Simulation summary

amorphous InGaZnO4 with 6.9 OH per nm², surface O atom (bonded to Ga and In; accepting an H bond from N; 1.2 Å below the adsorbate-free surface's top heavy atom) beside reacted ZrCp(NMe2)3 (turned into C11H24N3Zr (with H from the slab, on Ga and O)), coverage 0.86 per nm² | HSE06 ΔSCF on r2SCAN+rVV10 geometries (remark: its lab check passed, but had no case like this; one small patch, and a learned potential made the glass; the surface is metastable, as it has a lower form; other products may be lower) | binding energy E$_b$ of the oxygen 1s level with respect to the vacuum level of the surface without adsorbates (calibrated to one measured line) 534.47 eV | O 1s BE shift from the substrate signal -0.06 eV
polar orthorhombic (Pca21) Hf0.25Zr0.75O2 with Ce on 6.25% of the cation sites, stress-free, one quasi-random Zr23Hf7Ce2O64 cell, single domain, axis 1 the long one and 3 along the polarization as counted from fluorite | DFT-HSE06 (remark: not checked against measurements) | elastic stiffness C$_{44}$ 89 GPa | elastic stiffness C$_{55}$ 79 GPa | elastic stiffness C$_{66}$ 118 GPa